DFT results

At the PBEsol level, tetragonal AlB4P4Sb [I-4, #82] (remark: without LO-TO splitting) shows a maximum zone-center phonon frequency (no LO-TO splitting) of 730 1/cm.
According to r²SCAN, hexagonal Ti2AgNiAl2 [P-6m2, #187] has a ρλ product along [001] of 4.362 10⁻¹⁶ Ω m².